First-principles data

When a Ga dangling bond (backed by two As and one O) with Si in place of the Ga near the interface of Al2O3 on Ga-terminated GaAs(001) (0.5 Å into the GaAs from interface 2, the lower cation-terminated (001) face of GaAs against Al2O3) is calculated with TASK (remark: one site in one model; the same calculation in HSE06 missed its lab check), the transition level above valence band of GaAs (+1/0) is 0.28 eV.